1. AuScCl4 (C2/m): PBE+D3(BJ) energy of formation -1.4 eV/atom
2. Hg2SbCl (R3m): PBEsol density of states within about 0.2 eV of the Fermi level 0.191 states/eV per atom, mean Fermi velocity 3.468 10⁵ m/s